Simulation summary

zinc-blende AlAs [F-43m], interstitial Pd by DD-RSH-CAM → shortest Pd–Al separation, defect charge +1 2.55 Å, shortest Pd–As separation, defect charge 0 2.51 Å